Computed values

* NiPSe3 [C2/m], +1.2% biaxial strain in the (001) plane: HSE12s (remark: not the ground state) net spin moment 0.40 μB/atom
* SrPb3S4 [Cmmm]: r2SCAN volume 27.0 Å³ per atom